| Compound | Case | Method | Remark | Result |
|---|---|---|---|---|
| gaseous MnH2 | name: manganese dihydride | B2GP-PLYP-D3(BJ)//ωB97X-D3(BJ) | this method's mean absolute error is over its lab check's limit; spin-contaminated | EA_ad 0.05 eV |
| gaseous Sc(NHMe)3 | name: tris(methylamido)scandium | B2GP-PLYP-D3(BJ)//ωB97X-D3(BJ) | not checked against measurements; the ion is at best metastable | EA_ad 0.08 eV; negative-ion vertical detachment energy 0.42 eV |